Simulation summary

r2SCAN+rVV10 run on AuBO3 (space group P21/c) finished: pressure derivative of the band gap = 9.2 meV/GPa, computed dE_g/d ln V = -0.45 eV, computed direct-gap volume deformation potential aV = -0.66 eV, bulk modulus (K) = 48.6 GPa
r2SCAN+rVV10 run on ordered Ba0.25Ca0.75S (space group P6_3/mmc) finished: pressure derivative of the band gap = -29.8 meV/GPa, computed dE_g/d ln V = 1.72 eV, computed direct-gap volume deformation potential aV = 1.06 eV, bulk modulus (K) = 57.6 GPa
r2SCAN run on K2Ca2(CO3)3 (space group R3) finished: pressure derivative of the band gap = 110 meV/GPa, computed dE_g/d ln V = -5.53 eV, computed direct-gap volume deformation potential aV = -5.53 eV, bulk modulus (K) = 50.1 GPa
r2SCAN run on BiSnSbO6 (space group P-31c) finished: pressure derivative of the band gap = 12.3 meV/GPa, computed dE_g/d ln V = -1.70 eV, computed direct-gap volume deformation potential aV = -1.48 eV, bulk modulus (K) = 138 GPa
r2SCAN+U run on Ti3Cr2La2Ba3O15 (space group Cmmm) finished: pressure derivative of the band gap = -12.8 meV/GPa, computed dE_g/d ln V = 2.38 eV, computed direct-gap volume deformation potential aV = 2.37 eV, logarithmic derivative of the magnetic moment with respect to volume = 0.20, bulk modulus (K) = 186 GPa
r2SCAN+rVV10 run on C12H26Cl4N2O2Pt (space group P-1) finished: pressure derivative of the band gap = -115 meV/GPa, computed dE_g/d ln V = 1.16 eV, computed direct-gap volume deformation potential aV = 1.08 eV, bulk modulus (K) = 10.1 GPa
r2SCAN+rVV10 run on ordered BaTe0.25Se0.5S0.25 (space group Imma) finished: pressure derivative of the band gap = -50.2 meV/GPa, computed dE_g/d ln V = 1.97 eV, computed direct-gap volume deformation potential aV = 1.97 eV, bulk modulus (K) = 39.3 GPa
r2SCAN run on La2TeF4 (space group R-3m) finished: pressure derivative of the band gap = 43.7 meV/GPa, computed dE_g/d ln V = -3.95 eV, computed direct-gap volume deformation potential aV = -3.95 eV, bulk modulus (K) = 90.4 GPa
r2SCAN run on ordered Ga0.5Al1.5O3 (space group P-1) finished: pressure derivative of the band gap = 41.2 meV/GPa, computed dE_g/d ln V = -8.16 eV, computed direct-gap volume deformation potential aV = -8.45 eV, bulk modulus (K) = 198 GPa
r2SCAN run on Mg2SrO3 (space group Immm) finished: pressure derivative of the band gap = 41.1 meV/GPa, computed dE_g/d ln V = -5.02 eV, computed direct-gap volume deformation potential aV = -5.02 eV, bulk modulus (K) = 122 GPa
r2SCAN+U run on VZnSF5 (space group P-1) finished: pressure derivative of the band gap = 70.5 meV/GPa, computed dE_g/d ln V = -0.44 eV, computed direct-gap volume deformation potential aV = -0.44 eV, logarithmic derivative of the magnetic moment with respect to volume = 0.02, bulk modulus (K) = 6.2 GPa
r2SCAN run on perovskite RhSmO3 (remark: 4f levels left out) finished: pressure derivative of the band gap = 5.7 meV/GPa, computed dE_g/d ln V = -1.16 eV, computed direct-gap volume deformation potential aV = -1.20 eV, bulk modulus (K) = 202 GPa